Simulation summary

According to PBEsol on HSE06 geometries, a substitutional Mg impurity at the Ga site neighboring a substitutional Mg impurity at the Ga site (Mg_Ga–Mg_Ga) in alpha-GaN (charge -1, spin 1/2, about Cs symmetry, nucleus: Ga with 4 N at 1.93 to 1.96 Å, 4.96 Å from the atom with the most spin, mean of 2 alike) has an e²qQ/h for ⁶⁹Ga of -6.27 MHz and a spin-up minus spin-down electron count in the atom's Voronoi cell of 0.002 electrons.